Calculated properties

Calculations on LaThAg4 [P6/mmm] (2 + 2 superlattice) with PET-OMat-S (machine-learned potential) yield a heat of formation of -0.24 eV atom⁻¹.
Calculations on orthorhombic MnFe2Co [Pmmm] with LDA yield a heat of formation of 0.05 eV atom⁻¹.
Calculations on Li2SrTaNbO7 [I4mm] (1 + 1 superlattice) with SevenNet-0 (machine-learned potential) yield a heat of formation of -2.74 eV atom⁻¹.
Calculations on tetragonal TiCrN2 [P4/nmm] ((2,2) superlattice) with PBEsol (remark: not the ground state) yield a heat of formation of -1.22 eV atom⁻¹.
With PET-MAD-S 1.6 (machine-learned potential), we obtain for trigonal HfWC [P3m1] a heat of formation of -0.49 eV atom⁻¹.
Calculations on orthorhombic TaMo2 [Fmmm] with r2SCAN yield a heat of formation of -0.09 eV atom⁻¹.
With PBEsol, we obtain for TiMo2RuC2 [Imm2] a heat of formation of -0.22 eV atom⁻¹.
Calculations on rock-salt MgTe with PBE yield a heat of formation of -0.81 eV atom⁻¹. In experiments on MgTe (phase not stated), the formation enthalpy is -50 kcal/mol (298 K).
With PBEsol, we obtain for orthorhombic HfZrV2Re2 [Pmma] ((2,2) superlattice) a heat of formation of -0.39 eV atom⁻¹.
With r2SCAN, we obtain for monoclinic Co4NiCu3 [P2] (remark: doubtful: it includes the strain energy of another functional's geometry) a heat of formation of 0.11 eV atom⁻¹.
Calculations on rhombohedral AlGaPAs [R3m] ((2,2) superlattice) with LDA (remark: doubtful: it includes the strain energy of another functional's geometry) yield a heat of formation of -0.43 eV atom⁻¹.
With r2SCAN+rVV10, we obtain for hexagonal Ni2SeS [P-6m2] ((1,1) superlattice) (remark: doubtful: it includes the strain energy of another functional's geometry) a heat of formation of -0.34 eV atom⁻¹.
Calculations on orthorhombic FeMnPdNi [Pmmm] with MACE-MPA-0 (machine-learned potential) yield a heat of formation of -0.04 eV atom⁻¹.
Calculations on WMoSe2S2 [P-6m2] (2 + 2 superlattice) with optB86b-vdW (remark: doubtful: it includes the strain energy of another functional's geometry) yield a heat of formation of -0.79 eV atom⁻¹.
With MACE-MPA-0 (machine-learned potential), we obtain for tetragonal Fe2CuNi [P4/mmm] a heat of formation of 0.05 eV atom⁻¹.
With PET-OMat-S (machine-learned potential), we obtain for orthorhombic Co2Pt2CuNi [Pmn2_1] ((2,2) superlattice) a heat of formation of -0.06 eV atom⁻¹.
Calculations on trigonal MgCdZn2S4 [P3m1] ((2,2) superlattice) with LDA yield a heat of formation of -0.96 eV atom⁻¹.
Calculations on a nanosheet of VTeSe with PBE (remark: doubtful: it includes the strain energy of another functional's geometry) yield a heat of formation of -0.49 eV atom⁻¹.
Calculations on trigonal ZnCdHg2S2Te2 [P3m1] ((2,2) superlattice) with LDA yield a heat of formation of -0.30 eV atom⁻¹.
Calculations on tetragonal ZrNbCN [P4mm] ((2,2) superlattice) with PBE yield a heat of formation of -1.06 eV atom⁻¹.
Calculations on trigonal MnCo2Ni [P3m1] with r2SCAN (remark: doubtful: it includes the strain energy of another functional's geometry) yield a heat of formation of 0.17 eV atom⁻¹.
Calculations on Ba2TaSnO6 [P4/mmm] (1 + 1 superlattice) with r2SCAN (remark: doubtful: it includes the strain energy of another functional's geometry) yield a heat of formation of -2.80 eV atom⁻¹.
With optB88-vdW, we obtain for 3R-MoSSe a heat of formation of -0.85 eV atom⁻¹.
Calculations on orthorhombic In2Ga2P2SbAs [Pmm2] ((1,1) superlattice) with revPBE+D3(BJ) (remark: doubtful: it includes the strain energy of another functional's geometry) yield a heat of formation of -0.12 eV atom⁻¹.
With optB88-vdW, we obtain for monoclinic NbMoS4 [Cm] a heat of formation of -1.17 eV atom⁻¹.
Calculations on monoclinic PtRuNi2Si2Ge2 [Pm] ((1,1) superlattice) with revPBE (remark: doubtful: it includes the strain energy of another functional's geometry) yield a heat of formation of -0.40 eV atom⁻¹.
With PET-OMat-S (machine-learned potential), we obtain for hexagonal Ta3CN2 [P-6m2] a heat of formation of -0.95 eV atom⁻¹.
With LAK, we obtain for tetragonal HgAs2 [I4_122] (remark: doubtful: it includes the strain energy of another functional's geometry) a heat of formation of 0.19 eV atom⁻¹.
With LDA, we obtain for rutile (TiO2) (remark: doubtful: it includes the strain energy of another functional's geometry) a heat of formation of -3.43 eV atom⁻¹. Experimentally, it has a formation enthalpy of -218 kcal/mol, or -3.151 eV/atom (rutile, 298 K).
With PBE, we obtain for BaSrHfSnO6 [R-3m] (2 + 2 superlattice) a heat of formation of -2.80 eV atom⁻¹.
Calculations on hexagonal BaP2 [P6/mmm] with SevenNet-l3i5 (machine-learned potential) yield a heat of formation of -0.69 eV atom⁻¹.
Calculations on tetragonal LaScTaNbO8 [I-4] ((1,1) superlattice) with PBEsol yield a heat of formation of -3.19 eV atom⁻¹.